Computed values

1. CdB2ZrO6 (R-3), biaxially strained by -1% in the (0001) plane: rVV10 m_e* 0.65 m0
2. Na4LiF5 (I4/mmm): GGA-PBE m_e* 0.63 m0
3. Sb2Te2ClI (P3m1): PBE+D3(BJ) m_e* 0.19 m0
4. SnF2Br2 (Cmmm), biaxially strained by +1.2% in the (010) plane: rVV10 m_e* 0.33 m0
5. Y2Al3BN6 (P3m1), at the lattice parameters of Sc2Al3BN6: GGA-PBE m_e* 0.30 m0
6. SrPbZrSnO6 (Pm): GGA-PBE m_e* 0.44 m0
7. Rb4PdPtC4 (C2/m), +3% shear strain between [010] and [100]: GGA-PBEsol (remark: doubtful) m_e* 0.35 m0
8. BAl2N3 (P6_3mc): AM05 m_e* 0.50 m0
9. Zn2TiGeO6 (R3): GGA-PBE m_e* 0.91 m0
10. In3GaO6 (R3): GGA-PBE m_e* 0.16 m0
11. ZnSn2GeO4 (Cm): rev-vdW-DF2 m_e* 0.46 m0
12. willemite-II Si3N4, biaxially strained by +0.5% in the (111) plane: GGA-PBE (remark: doubtful) m_e* 0.70 m0; vs lab value: Si3N4 (amorphous): electron mass 0.5 m_e (film, approximate value)
13. K2NaGaP2 (Ibam), +3% [010] uniaxial strain: revPBE m_e* 0.19 m0
14. Na2TaNbO6 (C2/c): PW91 (remark: doubtful) m_e* 2.68 m0
15. KCuO (I4/mmm): r²SCAN m_e* 0.58 m0
16. Pb4Sn2P2O13 (Imm2): GGA-PBEsol m_e* 0.23 m0
17. Sr3HfSnO7 (I4mm): GGA-PBEsol m_e* 0.43 m0
18. MgSn2O5 (Cmcm), +2% [010] uniaxial strain: GGA-PBE m_e* 0.26 m0
19. WMoO6 (Pmc21), +1% biaxial strain in the (001) plane: vdW-DF-C09 m_e* 0.90 m0
20. YTaO4 (P-4m2): LDA (remark: doubtful) m_e* 0.65 m0
21. YSiGeNbO8 (I-4m2): r²SCAN m_e* 2.65 m0
22. Cu2Cd3P10 (R3m), +1% [1-100] uniaxial strain: GGA-PBEsol (remark: doubtful) m_e* 0.22 m0
23. Pb2CdSe3 (P-3m1): GGA-PBE (remark: doubtful) m_e* 0.23 m0
24. SnBeS2 (P-6m2): rVV10 m_e* 0.99 m0
25. CaGaGeH (P3m1), +2% biaxial strain in the (0001) plane: r²SCAN m_e* 0.22 m0
26. smithsonite (ZnCO3) (R-3c), at 15 GPa: GGA-PBE m_e* 0.73 m0
27. Cd4SSeTe2 (Pm): GLLB-SC m_e* 0.09 m0
28. Li2AgCl3 (Immm), +2.4% biaxial strain in the (100) plane, other dimensions held: PW91 m_e* 0.44 m0
29. HgGe2Br6 (P-3m1): rVV10 m_e* 0.50 m0
30. Ca2BiNbO6 (Amm2): r2SCAN+rVV10 m_e* 0.79 m0
31. Mg2ZnO3 (P-3m1), biaxially strained by +3% in the (0001) plane: LDA m_e* 0.31 m0
32. MgZnHf2O6 (R3), biaxially strained by -1.6% in the (0001) plane: GLLB-SC m_e* 0.49 m0